NiAuTe in #216; MACE-MPA-0 (machine-learned potential); bulk modulus 87 GPa
NaHSe (sodium hydrogen selenide) in #107; vdW-DF2; elastic constant C11 47.33 GPa; elastic constant C12 17.48 GPa; elastic constant C13 2.84 GPa; elastic constant C33 15.24 GPa; elastic constant C44 -38.29 GPa